With DFT (r2SCAN), we obtain for CaIn2As2 (R-3m, no. 166) a formation energy of -0.78 eV/atom.
Experiment gives In2O3 (bixbyite, Ia-3) a band gap of 2.9 eV. With hybrid DFT (HSE06), we obtain for Rh2O3(II)-type diindium trioxide a calculated least direct gap of 2.48 eV.
With DFT (r2SCAN), we obtain for K6Pt2(HSO3)(HSeO3)(SO3)2Cl4 (P1, no. 1) a formation energy of -1.54 eV/atom.
With DFT (r2SCAN), we obtain for Y2PtGe6 (Cmce, no. 64) a density of 7.52 g/cm³, an energy above competing phases of -14 meV/atom, a cohesive energy of 4.79 eV/atom and a states at Fermi level of 0.18 per eV per atom.
With hybrid DFT (HSE06), we obtain for CdInSbTe (Pmn21, no. 31) a calculated band gap of 0.86 eV.
With hybrid DFT (HSE06), we obtain for CsTaMo3Se6S2 (P-6m2) a calculated band gap of 1.89 eV.
With r²SCAN+rVV10, we obtain for cristobalite-like boron orthophosphate a hole self-trapping energy of 0.98 eV and a depth of the self-trapped hole's level of 2.50 eV.
Calculations on BeHfN2 (P3m1, no. 156) with DFT (r2SCAN) yield a formation energy of -1.45 eV/atom.
With DFT (r2SCAN), we obtain for AgNi2AlO6 (C2/m, no. 12) a density of 5.09 g/cm³, an energy above competing phases of 13 meV/atom and a cohesive energy of 4.69 eV/atom.
Calculations on Ba3Ta2O8 (R-3m, no. 166) with DFT (r2SCAN) yield a net magnetic moment of 0.00 μB/atom.
With DFT (r2SCAN), we obtain for orthorhombic CZSiS a shear modulus of 38 GPa and a Young's modulus of 101 GPa.
Calculations on Mn5Rh4Au4Sn (P4/nmm, no. 129) with DFT (r2SCAN) yield a net magnetic moment of 0.35 μB/atom.
With DFT (r2SCAN), we obtain for YMgB5O10 (P21/c, no. 14) a shear modulus of 76 GPa and a Young's modulus of 197 GPa.
Calculations on Cs4SnS4 (P-43n, no. 218) with hybrid DFT (HSE06) yield a calculated least direct gap of 3.64 eV and a calculated band gap with spin-orbit coupling of 3.63 eV.
Calculations on Sr2MnTaO6 (I4/m, no. 87) with DFT (r2SCAN) yield a volume of 12.5 Å³/atom.
With the study of a defect (r²SCAN, against HSE06's band edges), we obtain for Cu vacancy in Cu2MgTiO4 (C2/c) a defect's formation energy in mid-gap, under the growth that favours it of 0.39 eV.